{"compound": "wurtzite AlN with 8.33% B and 8.33% Y on the cation sublattice", "system": "no applied stress, one SQS realization with cell contents Al40B4Y4N48", "method": "HSE06 on r2SCAN+rVV10 geometries", "remark": "this method missed its lab check", "theoretical E_gap (counting any defect levels) [eV]": 4.73}
{"compound": "polar orthorhombic (Pca21) HfO2 with Ba on 6.25% of the cation sites and compensating vacancies on 3.12% of the O sites", "system": "(111) film at 0% biaxial strain, one quasi-random Hf30Ba2O62 cell", "method": "HSE06 on r2SCAN+rVV10 geometries", "remark": "not checked against measurements", "theoretical E_gap (counting any defect levels) [eV]": 5.44}
{"compound": "Cd-doped wurtzite ZnO with Cd on 25% of cation sites", "system": "(0001) film, -3% epitaxial strain, one Zn36Cd12O48 SQS supercell", "method": "HSE06 on r2SCAN+rVV10 geometries", "remark": "this method missed its lab check", "theoretical E_gap (counting any defect levels) [eV]": 1.94}
{"compound": "a bilayer of GaSe-type GaInS2 (S-Ga-In-S from the bottom) on SnSe2 in AbC BccB stacking", "system": "sites lettered from the bottom, anions in capitals, strained to a common lattice", "method": "optB86b-vdW", "remark": "not checked against measurements", "theoretical E_gap [eV]": 0.62}
{"compound": "sodium-doped Hf0.5Zr0.5O2, monoclinic P21/c polymorph, 6.25% cation-site substitution, 4.69% of O sites vacant as compensation", "system": "no applied stress, one SQS realization with cell contents Hf15Zr15Na2O61", "method": "HSE06", "remark": "not checked against measurements", "theoretical E_gap (counting any defect levels) [eV]": 5.25}
{"compound": "Zn0.67Mg0.33O:Ge with compensating cation vacancies, layered hexagonal with the layers fixed flat, cation-site fractions 4.17% Ge and 4.17% vacant", "system": "no applied stress, one SQS realization with cell contents Zn28Mg16Ge2O48", "method": "r2SCAN", "remark": "the same calculation in HSE06 missed its lab check", "theoretical E_gap (counting any defect levels) [eV]": 1.72}
{"compound": "parallel bilayer of H-WTe2 on ZrS2 in AbC BcB stacking", "system": "stacking written from the bottom layer up, anion sites capitalized, lattice mismatch fully accommodated by strain", "method": "optB86b-vdW", "remark": "not checked against measurements; rough, as the gap is nearly or fully closed; a negative gap means that bands overlap", "theoretical E_gap [eV]": -0.07}
{"compound": "antipolar orthorhombic (Pbca) HfO2 doped with 6.25 cat.% La, charge-compensated by oxygen vacancies on 1.56% of the O sites", "system": "film constrained in plane to the (111) net of the polar phase, biaxially strained by -1%, own lowest-energy orientation, alloy modeled by one Hf30La2O63 SQS", "method": "HSE06 on r2SCAN+rVV10 geometries", "remark": "not checked against measurements", "theoretical E_gap (counting any defect levels) [eV]": 5.10}
{"compound": "polar orthorhombic HfO2 (space group 29) with cation-site Gd at 6.25% and compensating O vacancies on 1.56% of the O sublattice", "system": "(111) film, +1% biaxial strain, Hf30Gd2O63 SQS cell, homogeneous polarization switching via Pbcm with O crossing the cation planes", "method": "HSE06 on r2SCAN+rVV10 geometries", "remark": "4f levels left out", "theoretical E_gap (at the transition state) [eV]": 4.93}
{"compound": "Ba,W-codoped polar orthorhombic Hf0.5Zr0.5O2 (Pca2₁) with 3.12% Ba and 3.12% W on the cation sites", "system": "unstressed, one Hf15Zr15BaWO64 SQS, uniform polarization inversion, polar → tetragonal → reversed polar", "method": "HSE06 on r2SCAN+rVV10 geometries", "remark": "the tetragonal structure is no minimum here, so the path may pass by others", "theoretical E_gap (at the transition state) [eV]": 4.21}
{"compound": "tetragonal (P42/nmc) ZrO2 with La on 6.25% of the cation sites and Cl on 3.12% of the anion sites", "system": "stress-free, one quasi-random Zr30La2O62Cl2 cell", "method": "HSE06 on r2SCAN+rVV10 geometries", "remark": "not checked against measurements; the tetragonal cell is distorted, and is tetragonal only on average", "theoretical E_gap (counting any defect levels) [eV]": 5.24}
{"compound": "wurtzite AlN with 8.33% In and 8.33% Y on the cation sublattice", "system": "zero stress, single Al40In4Y4N48 SQS, lowest-energy unconstrained switching path found, 48 f.u. reversed", "method": "HSE06 on r2SCAN+rVV10 geometries", "theoretical E_gap (at the transition state) [eV]": 3.92}
{"compound": "polar orthorhombic (Pca21) HfO2 with Al on 12.5% of the cation sites and compensating vacancies on 3.12% of the O sites", "system": "(111) film at -2% biaxial strain, one quasi-random Hf28Al4O62 cell, lowest unconstrained path found for polarization reversal in 32 formula units", "method": "HSE06 on r2SCAN+rVV10 geometries", "remark": "a more distorted form of the stress-free polar phase is lower; the saddle is unconfirmed", "theoretical E_gap (at the transition state) [eV]": 5.43}
{"compound": "Y,V-codoped polar orthorhombic HfO2 (Pca2₁) with 3.12% Y and 3.12% V on the cation sites", "system": "zero stress, single Hf30YVO64 SQS, homogeneous polarization switching via Pbcm, O ions crossing the cation planes", "method": "HSE06 on r2SCAN+rVV10 geometries", "theoretical E_gap (at the transition state) [eV]": 3.11}
{"compound": "layered hexagonal (held flat) ZnO with Be on 25% of the cation sites", "system": "clamped to the wurtzite phase's (0001) plane at -1% biaxial strain, one quasi-random Zn36Be12O48 cell", "method": "r2SCAN+rVV10", "remark": "the same calculation in HSE06 missed its lab check", "theoretical E_gap (counting any defect levels) [eV]": 2.07}
{"compound": "ZrO2, orthorhombic Pbca, antipolar, V_O site fraction 3.12%, uncompensated", "system": "in-plane lattice fixed to that of the (111)-oriented polar phase under +2% biaxial strain, own lowest-energy orientation, Zr32O62 supercell", "method": "HSE06 on r2SCAN+rVV10 geometries", "remark": "not checked against measurements", "theoretical E_gap (counting any defect levels) [eV]": 1.90}